{"formula": "H-decorated P_Si near the interface of SiO2 on Si(001), interface model 3", "case": "0.3 Å from interface 1 on the Si side", "xc": "r2SCAN meta-GGA", "remark": "one site in one model; the passivant doesn't stay bonded at the defect; not checked against measurements", "binding energy (positive = bound) relative to interstitial H located 8.3 Å into the Si, with the Fermi level at the Si valence band maximum [eV]": 1.89, "Eb (relative to H_i at 8.3 Å depth in Si, EF = EV + Eg/2 of Si, positive if bound) [eV]": 2.65, "E_bind w.r.t. interstitial H lying 8.3 Å into the Si (εF = E_CBM of Si, positive if exothermic) [eV]": 2.97}